DFT results

[rev-vdW-DF2] Cs2Al2SeS3 (space group Pm): energy of mixing ΔE_mix (reference states: CsAlS2 and CsAlSe2, both in space group Ama2) = -4.892 meV per atom
[PET-MAD-S 1.6 (machine-learned potential)] AlN2Nb4Ru (space group P-6m2, #187): enthalpy of formation = -0.75 eV/atom
[r²SCAN] BaMg2S3 (space group Immm): conduction-band effective mass = 0.45 m_0
[PET-OMAD-S (machine-learned potential)] Cu2MgS4Si (space group I-42m, #121): G_VRH = 28.26 GPa, Young's modulus E in the Hill approximation = 75.93 GPa, elastic stiffness constant C11 = 108.3 GPa, elastic stiffness constant C12 = 71.65 GPa, elastic stiffness constant C13 = 68.72 GPa, elastic stiffness constant C33 = 95.33 GPa
[MACE-MPA-0+D3(BJ) (machine-learned potential)] Cu2H2OS (space group Pmn2_1, #31) (remark: doubtful: it relaxed to a cell whose proportions differ from the given one's by over 8%): average volume per atom = 12.5 Å³ per atom
[PET-OMat-S (machine-learned potential)] AlCSnY2 (space group P4/mmm, #123): G_VRH = 42.00 GPa, Young's modulus E in the Hill approximation = 108.0 GPa, elastic stiffness constant C11 = 156.4 GPa, elastic stiffness constant C12 = 27.14 GPa, elastic stiffness constant C13 = 66.06 GPa, elastic stiffness constant C33 = 126.7 GPa
[PET-OMat-S (machine-learned potential)] In2B2N2SbAs (space group Cm): G_VRH = 44.91 GPa, Young's modulus E in the Hill approximation = 116.0 GPa, Poisson's ratio from the Hill-averaged bulk and shear moduli = 0.291, speed of sound (longitudinal, polycrystalline) = 5.051 km s⁻¹, shear sound speed (polycrystalline) = 2.741 km s⁻¹, ΘD (elastic) = 357.5 K
[LDA] SrGe2Cl6 (space group C2/m): harmonic mean of the directional hole effective masses = 2.773 m_0
[GGA-PBEsol] BiF6HgLi (space group P3, #143), -0.5% uniaxial strain along [0001]: lowest optical phonon frequency at Γ (imaginary shown as negative) = 58.91 cm⁻¹, average high-frequency dielectric constant = 3.478, static refractive index n(0) averaged over directions = 1.865, extraordinary minus ordinary refractive index = 0.047
[LDA] LiNbTe2 (space group P63/mmc): conduction-band effective mass = 0.47 m_0
[r²SCAN] Ag2Br4Pb (space group C2/m, #12) (remark: doubtful: it relaxed to a cell whose proportions differ from the given one's by over 8%): bulk elastic modulus = 23 GPa
[GGA-PBEsol] VPSe (space group Immm): density = 6.008 g/cc, mean distance to the closest neighbouring atom = 2.427 angstrom, a-axis length = 3.260 angstrom, lattice constant b = 4.662 angstrom, c = 11.70 angstrom, ⟨dNN⟩ (V site, 9-fold coordination) = 2.540 angstrom
[MACE-MPA-0 (machine-learned potential)] K2O6RuZr (space group Fm-3m, #225): average volume per atom = 13.4 Å³ per atom
[N12] CuLaYZn (space group P4mm, #99): average DOS within approximately ±0.2 eV of the Fermi level = 0.987 states/eV per atom, avg. Fermi velocity vF = 2.929 10⁵ m/s, G_VRH = 27.65 GPa, Young's modulus E in the Hill approximation = 71.68 GPa, elastic stiffness constant C11 = 83.12 GPa, elastic stiffness constant C12 = 44.57 GPa
[r2SCAN+rVV10] MoVTe4 (space group P-6m2), -4.5% uniaxial strain along [1-100]: net magnetic moment μ = 0.17 μB per atom
[TM] AgGaTe4 (space group P2/m, #10), at 1 GPa: average volume per atom = 25.9 Å³ per atom